Formula	Symmetry	Case	Theory	Remark	Result
wurtzite aluminum nitride	P6_3mc, hexagonal	osmium at the aluminum position, charge +2, spin 1/2, about Cs symmetry, nucleus: Al with 4 N at 1.85 to 1.97 Å, 3.15 Å from the atom with the most spin, mean of 2 alike	PBEsol on HSE06 geometries	-	²⁷Al CQ 9.24 MHz; ∫(ρ↑ − ρ↓) dV over the atom's Voronoi cell 0.010 electrons
the aqueous cleavage of the Si-N bond of SiF2-NH in the ring SiF2NH(SiH2NH)2 (a cluster model of silicon nitride) by HF with H3O⁺	-	3 further explicit waters, etchant at 1 mol/L, its parts already together, associative path	LC-ωPBE-D3(BJ)/SMD//B3LYP-D4	this method missed its lab check; the change with temperature is unreliable; ωB97M-V's Si-N barriers are far below those from measured etch rates	log10(k_Eyring/s⁻¹) per bond at 80 °C with 1 mol/L pre-associated etchant 7.6
Si dangling bond back-bonded to three O atoms near the SiO2/Si(110) interface	-	4.3 Å into the amorphous SiO2 from interface 2, total charge 0, reaction: Si-H + H2O → Si-OH + H2	HISS + transition-state theory with a kT/h prefactor	one path at one site in one model; may include a change elsewhere in the stack; the reactants have a lower arrangement; not checked against measurements	log₁₀ of the forward reaction rate (s⁻¹) including zero-point energy at 125 °C 2.1; log₁₀ of the forward reaction rate (s⁻¹) including zero-point energy at 400 °C 6.8
Al(100) + 0.8 S/nm² (adsorbed on the bare surface)	-	in-plane supercell area: 1.27 nm2	rev-vdW-DF2//r2SCAN+rVV10	r2SCAN+rVV10 missed its lab check on level shifts	WF 4.50 eV; change in work function from the unmodified surface 0.06 eV
Sc2O3 glass	-	one Kr atom, at rest in the lowest-energy site of one cell, centered 0.6 Å from the nearest atom of the pristine glass, shortest contact Kr–Sc 2.86 Å	r2SCAN+rVV10	a learned potential made the glass; bonds of the glass change	QTAIM charge of Kr -0.02 e; Δr_max of the host atoms 3.10 Å; ΔE_strain of the amorphous host 1.04 eV; strain energy not recovered on removing the gas 0.91 eV
Ga-Zn-O in the amorphous phase (Ga:Zn at. ratio 2:1)	-	O atom (bonded to 2 Ga and 1 Zn; 2.87 Å from the defect) at an O vacancy with one H 2.8 Å away (charge -1; as H on metal; the missing O was bonded to 2 Ga and 1 Zn; the metals nearest to the vacant site are Ga at 1.5 Å, Ga at 1.5 Å, Zn at 2.6 Å, Ga at 3.5 Å and Zn at 3.5 Å)	r2SCAN	such values missed their lab check; a learned potential made the glass; metals trap two of the electrons	C_Q(¹⁷O) 4.96 MHz; quadrupolar asymmetry parameter ηQ 0.30
InAl3P4	P-43m	interstitial F, an ordered alloy, in the growth that favours it most, with chemical potentials relative to the elements of -4.67 eV for F	r2SCAN with HSE06 band edges	a lower state may be missing; not checked against measurements	energy of formation for net charge +1 with the electron chemical potential at the VBM 2.14 eV; energy of formation for net charge -1 with the electron chemical potential at the VBM 3.17 eV; defect formation energy at mid-gap 1.97 eV
reconstructed a-SiO2 surface with free OH groups, further modified with 4.1 HCl per nm²	-	recoil ejection of SiCl2 from the surface, 32.21 eV center-of-mass recoil of SiCl2 along the outward normal, with its Si atom 1.29 Å below the highest atom and 2 Si-O bonds to the substrate, cell area 1.45 nm², T = 0 K, one trajectory	r2SCAN molecular dynamics	a learned potential made the glass	pull-back force on SiCl2 at 56.72 fs 1.94 eV/Å; pull-back force on SiCl2 at 67.22 fs 1.11 eV/Å; pull-back force on SiCl2 at 76.22 fs 0.49 eV/Å; pull-back force on SiCl2 at 86.72 fs 0.20 eV/Å
amorphous In-Ga-Zn oxide (In:Ga:Zn = 1:4:1)	-	Zn atom (bonded to 4 O; 2.41 Å from the defect) at interstitial H (charge +1; as a hydroxyl; nearest metals Ga at 2.2 Å, Zn at 2.4 Å, Ga at 2.7 Å, In at 2.8 Å and In at 2.9 Å)	LAK on r2SCAN geometries	such values missed their lab check; a learned potential made the glass	⁶⁷Zn NQCC (C_Q) -20.0 MHz
clean Cu2O(111) surface	-	surface Cu atom (bonded to 2 O; 0.9 Å below the adsorbate-free surface's top heavy atom; one of 2 alike) beside reacted trisilylamine (split into H8NSi3 (on Cu and O) and H (on Cu)), surface coverage 0.81 nm⁻²	HSE06 ΔSCF on r2SCAN+rVV10 geometries	its lab check passed, but had no case like this; another termination may be more stable; the surface is metastable, as it has a lower form; its calibration, in a metal, may not carry over; other products may be lower; less sure for a transition metal in a compound	EB(Cu 2p3/2) (adsorbate-free surface E_vac = 0, calibrated to one experimental line) 937.72 eV
4H-SiC	P63mc	Ir on Si's site, 4H polytype, charge -2, spin 3/2, on the hexagonal site of Si, about C3v symmetry, nucleus: Si with 4 C at 1.83 to 1.90 Å, 3.09 Å from the atom with the most spin, mean of 3 alike	DD-PBE0 on HSE06 geometries	-	∫(ρ↑ − ρ↓) dV over the atom's Voronoi cell 0.027 electrons
amorphous 4:1:1 indium-gallium-zinc oxide	-	O atom (bonded to 1 In, 2 Ga and 1 Zn; 3.39 Å from the defect) at an O vacancy with one H 2.6 Å away (charge -1; as H on metal; the missing O was bonded to 3 In and 1 Zn; the metals nearest to the vacant site are Ga at 1.7 Å, In at 1.7 Å, In at 2.5 Å, In at 2.9 Å and Zn at 3.2 Å)	HSE06 on r2SCAN geometries	such values missed their lab check; a learned potential made the glass; metals trap two of the electrons, and in HSE06 such forms are almost never as stable as charge +1	C_Q(¹⁷O) 1.55 MHz